Relaxed structures from a DFT study of the gas-phase abstraction Sc(Me-amd)Cp2 + OH → Sc(CH3NC(CH2)NCH3)Cp2 + H2O; Me-amd: N,N'-dimethylacetamidinate

They can include metastable forms and fragments. Learned potentials proposed many of the starting structures.

The reactants' complex (14 C, 20 H, 2 N, 1 O and 1 Sc atoms, doublet), relaxed in ωB97X-D3(BJ):
38
pbc="F F F"
Sc 0.632 0.21 0.504
C -0.559 1.598 -2.417
H -1.56 1.987 -2.672
H -0.159 1.077 -3.307
H 0.09 2.465 -2.225
N -0.578 0.759 -1.241
C -1.312 -0.328 -1.147
C -2.181 -0.88 -2.243
H -1.771 -1.842 -2.591
H -2.248 -0.199 -3.099
H -3.189 -1.061 -1.845
N -1.179 -0.95 0.04
C -1.637 -2.308 0.229
H -1.637 -2.534 1.305
H -2.664 -2.461 -0.134
H -0.972 -3.038 -0.271
C 1.643 -1.605 -0.87
H 0.992 -2.197 -1.514
C 1.957 -1.889 0.484
H 1.594 -2.741 1.06
C 2.813 -0.867 0.956
H 3.228 -0.796 1.961
C 3.015 0.059 -0.099
H 3.625 0.962 -0.052
C 2.297 -0.405 -1.23
H 2.242 0.087 -2.201
C 1.539 1.726 2.24
H 2.62 1.814 2.35
C 0.709 0.783 2.896
H 1.037 0.024 3.607
C -0.628 1.013 2.48
H -1.502 0.439 2.79
C -0.617 2.081 1.556
H -1.477 2.498 1.029
C 0.724 2.517 1.399
H 1.064 3.325 0.748
O -3.223 -0.066 0.656
H -2.729 0.741 0.87
